Simulation summary

compound, symmetry, case, method, work function [eV]
RuWNbTa(110) slab, #216, 4.5 Å thick, WC, 4.15